DFT results

According to DFT (LDA), AgAl2Sc3 (space group P4/mmm, #123) (in the Sc3CuAl2 lattice) has a density of states within about 0.2 eV of the Fermi level of 0.660 states/eV per atom.